Computed values

With DFT (r2SCAN), we obtain for Sr2TiSnO6 in I4/m a low-frequency dielectric constant of 28.9.

Calculations on Ba3SrHf2S8 in C2 with DFT (PBEsol) yield a low-frequency dielectric constant of 10.2.

Calculations on aluminum telluride in Cc (at 0.5 GPa) with DFT (r2SCAN) yield a low-frequency dielectric constant of 9.6.

With DFT (r2SCAN), we obtain for Na2BaSiTe4 in I-42m a low-frequency dielectric constant of 10.8.

With DFT (r2SCAN), we obtain for Cs3RbLi2P2 in Pm (-1.5% uniaxial strain along [100]) a low-frequency dielectric constant of 13.9.

With DFT (r2SCAN), we obtain for Ca5Se4Te in I4/m (-3% biaxial strain in the (001) plane, other dimensions held) a low-frequency dielectric constant of 10.8.

Calculations on Sr2PdSe in R-3m with DFT (PBEsol) (remark: doubtful) yield a low-frequency dielectric constant of 18.3.

With DFT (r2SCAN), we obtain for Mg2Zn3CdSe2Te4 in C2 a low-frequency dielectric constant of 9.4.

Experimentally, SrHfO3 (Pnma) has a static permittivity of 19 (approximate value). With DFT (r2SCAN), we obtain for strontium hafnate in Cmcm a low-frequency dielectric constant of 23.3.

With DFT (r2SCAN), we obtain for NaLiCdO2 in P3m1 (+1.5% biaxial strain in the (11-20) plane) a low-frequency dielectric constant of 10.2.

Calculations on HfTeH2 in R3m with DFT (PBEsol) (remark: doubtful) yield a low-frequency dielectric constant of 35.1.

Calculations on CdSnZn2Te4 in I-4 with DFT (PBEsol) yield a low-frequency dielectric constant of 15.6.

With DFT (PBEsol), we obtain for CsRbTeF6 in P3 (-0.5% biaxial strain in the (0001) plane) a low-frequency dielectric constant of 9.1.

Calculations on ScIn2Ga2N5 in R3m with DFT (PBEsol) (remark: doubtful) yield a low-frequency dielectric constant of 13.1.

With DFT (PBEsol), we obtain for YTlGeCl6 in P312 a low-frequency dielectric constant of 13.9.

With DFT (PBEsol), we obtain for BaCdH2O2At2 in Cm a low-frequency dielectric constant of 9.6.

Calculations on Rb3WO3F3 in R3 (+4.5% shear strain between [1-100] and [11-20]) with DFT (PBEsol) yield a low-frequency dielectric constant of 8.4.

With DFT (r2SCAN), we obtain for Rb3La3S3Te2Se in Cm a low-frequency dielectric constant of 12.2.

Calculations on SiGe2 in C2221 with DFT (PBEsol) (remark: doubtful) yield a low-frequency dielectric constant of 30.8.

With DFT (PBEsol), we obtain for RbNbS2 in P-6m2 (remark: doubtful) a low-frequency dielectric constant of 12.4.

With DFT (PBEsol), we obtain for SrPb3S4 in R-3m (+0.5% uniaxial strain along [1-100]) (remark: doubtful) a low-frequency dielectric constant of 61.6.

Calculations on CuAl3As2S2 in P-4m2 with DFT (PBEsol) (remark: doubtful) yield a low-frequency dielectric constant of 10.5.

With DFT (PBEsol), we obtain for CaCu2SiS4 in I-42m a low-frequency dielectric constant of 10.7.

Calculations on Mg2CdZnO4 in I-42m (+1.6% biaxial strain in the (001) plane) with DFT (r2SCAN) yield a low-frequency dielectric constant of 7.5.